Simulation summary

GeH4 on the fully Si–Cl terminated Si(111) surface, coverage 0.87 per nm², intact by r2SCAN+rVV10 → closest nonbonded contact between adsorbate Ge and surface Cl 3.94 Å, largest Δd(Ge-H) on adsorption 0.002 Å